First-principles data

HSEsol gives NaBaSb (P63/mmc) a formation energy from the elements of -0.97 eV/atom.

r²SCAN gives KRh2Zn2B (P4/mmm) an average volume per atom of 16.9 A^3/atom.

r²SCAN predicts that K2NiF4-type Rb2MgF4 (I4/mmm) has a r2SCAN-calculated ε_inf of 2.08.

r²SCAN predicts that Rb2NiP2 (I4/m) has a formation energy from the elements of -0.45 eV/atom.

r²SCAN gives Li4BaTe3 (P4/mmm) a r2SCAN-calculated ε_inf of 5.48.

HSE06 gives Ag5Cl7 (P-1) a magnetization M of 0.17 μ_B/atom.

r²SCAN predicts that ZnAl2S4 (R3m) has a magnetization M of 0.00 μ_B/atom.

r2SCAN+U predicts that LiMn2OF3 (I4mm) has a largest local moment of 4.23 Bohr magnetons, a saturation magnetic polarisation Js of 0.00 T and an energy of the lowest non-ferromagnetic order relative to the ferromagnetic state of -49.6 meV per magnetic atom.

r2SCAN+rVV10 predicts that CsLiHg2S3 (Pmm2) has an average volume per atom of 25.7 A^3/atom.

LDA gives CePt4Al4 (I4/mmm) (compare: elements) a V_LDA of 16.46 A^3/atom, an E_form calculated within the LDA of -1.005 eV/atom and a LDA max. site moment of 0.00 Bohr magnetons.

r²SCAN gives MnFeSe2 (P-4m2) a largest local moment of 4.29 Bohr magnetons and a saturation magnetic polarisation Js of 1.05 T.

r2SCAN+rVV10 gives NaTlAg2F6 (P21/c) an average volume per atom of 14.3 A^3/atom.